DFT results

Calculations on an O atom (neighbours Ga at 1.82 Å (which has 4 O), Zn at 1.94 Å (4 O), In at 2.04 Å (4 O)) in amorphous InGaZnO4 of low density (4.75 g/cm³) (defect-free, quenched sample 2, 1 eV broadening, energy scale calibrated to ZnO's measured peak) with r2SCAN with a full core hole (remark: such values missed their lab check; a learned potential made the glass) yield an oxygen K-edge photoabsorption onset (defined by σ reaching 0.25 Mb) of 531.66 eV, an intensity-weighted mean energy of the O K-edge absorption (528–548 eV) of 538.62 eV, an O K-edge NEXAFS peak position (1st of 2) of 537.5 eV and a photon energy of O K-edge absorption peak 2 of 2 of 542.2 eV.